formula  symmetry  case  theory  remark  result
LaIr$_{2}$Ge$_{2}$(001) surface  No. 129  terminated by a half-occupied layer of La, with Ir beneath  r²SCAN  -  work function Φ 2.50 eV
Ruddlesden–Popper Ba$_{3}$Zr$_{2}$O$_{7}$(100) surface  -  Ba$_{3}$Zr$_{2}$O$_{7}$-terminated, with Ba$_{3}$Zr$_{2}$O$_{7}$ beneath  r²SCAN  -  occupied surface-state energy relative to the VBM 0.62 eV; isotropic part of the surface stress tensor (positive for tension) 1.5 N/m
MnAlSi  No. 107  boron-for-silicon substitution (B$_\text{Si}$), Δμ at the growth limit of lowest defect ΔH$_{f}$  r2SCAN with HSE06 band edges  further charges may be stable  defect formation energy of the -1 charge state for E$_{F}$ at the valence band edge 2.41 eV
chalcopyrite CdSnAs2  I-42d  In on Cd's site, in the growth that favours it most  r2SCAN+rVV10 with HSE06 band edges  further charges may be stable  defect formation energy of the +1 charge state for E$_{F}$ at the valence band edge -0.36 eV; defect formation energy of the 0 charge state for E$_{F}$ at the valence band edge -0.10 eV
ZrNi$_{4}$Zn(111) surface  No. 216  Zn-terminated, with Ni beneath and, on the other side, terminated by 3 Ni, with Zr beneath  r²SCAN  -  averaged surface energy E$_{surf}$ 2.14 J m⁻²; directionally averaged mean tensile surface stress f 1.3 N/m
Cu$_{3}$NbSe$_{2}$S$_{2}$  No. 35  sulfur antisite on the selenium site (S$_\text{Se}$), Δμ at the growth limit of lowest defect ΔH$_{f}$  r2SCAN with HSE06 band edges  -  formation energy for E$_{F}$ in the middle of the band gap -0.01 eV
MgO  Fm-3m  Li on Mg's site next to N on O's site  r²SCAN  -  metastable (3+/2+) defect level above the top of the valence band 0.37 eV; metastable (2+/1+) defect level above the top of the valence band 0.64 eV; metastable (1+/0) defect level above the top of the valence band -0.22 eV
In2(CN2)3  R-3c  Zn on In's site  DD-RSH-CAM  further charges may be stable  (0/1-) defect level above the top of the valence band 1.14 eV; (0/1-) defect level below the bottom of the conduction band 3.55 eV
hexagonal FeInO$_{3}$(10$\bar{1}$1) surface  -  terminated by a half-occupied layer of O, with a half-occupied layer of FeO, a half-occupied layer of In, a half-occupied layer of FeO, a half-occupied layer of O and In beneath, from the bulk band edges  r2SCAN+U  -  ionization potential 6.30 eV
ZrOTe  No. 129  nitrogen-for-tellurium substitution (N$_\text{Te}$)  r2SCAN+rVV10 with HSE06 band edges  -  (1+/1-) defect level above the top of the valence band 0.49 eV; (1+/1-) defect level below the bottom of the conduction band 0.80 eV
ordered Hf$_{0.5}$Zr$_{0.5}$O$_{2}$  No. 7  aluminum–tantalum complex (Al$_\text{Zr}$–Ta$_\text{Hf}$), ordered alloy phase  r²SCAN  the host may rearrange around Al_Zr–Ta_Hf(+2)  (2+/1+) defect level above the top of the valence band -0.17 eV
beta-V$_{4}$As$_{3}$  -  neutral vanadium-site vacancy (v$_\text{V}$), 4i, frac. coords. 0.35 0 0.56, μ_V at the V-rich limit  r²SCAN  -  E$_{form}$ 1.34 eV
CoAs2  P21/c  Se on As's site, site 4e at 0.35 0.63 0.13, in the growth that favours it most  r2SCAN with HSE06 band edges  -  defect formation energy of the +1 charge state for E$_{F}$ at the valence band edge -0.11 eV; defect formation energy of the 0 charge state for E$_{F}$ at the valence band edge 0.15 eV
La$_{3}$Pt$_{4}$Ga$_{4}$(100) surface  No. 71  La$_{3}$Pt$_{4}$Ga$_{4}$-terminated, with La$_{3}$Pt$_{4}$Ga$_{4}$ beneath  r²SCAN  -  displacement of surface platinum atoms away from the middle of the slab -0.13 Å; displacement of surface gallium atoms away from the middle of the slab 0.13 Å
Nb2Ru3Ge2  R3m  (10-11) surface, ending in half a plane of Ge over Ru, Nb, Ru, Ge and Ru, from the bulk band edges  HSE06  -  EA 3.92 eV
baddeleyite (ZrO$_{2}$)  -  gallium–yttrium complex (Ga$_\text{Zr}$–Y$_\text{Zr}$)  HSE06  the host may rearrange around Ga_Zr–Y_Zr(0); the host may rearrange around Ga_Zr(+2); the host may rearrange around Y_Zr(+1)  pairing energy for Fermi level at the host's own trapped hole's level (positive = bound) 1.14 eV